Calculated properties

FeF3 (space group P6322), start: r²SCAN
functional: DFT (r2SCAN)
energy gap E$_{g}$ of the r²SCAN calculation used as input to G₀W₀: 2.84 eV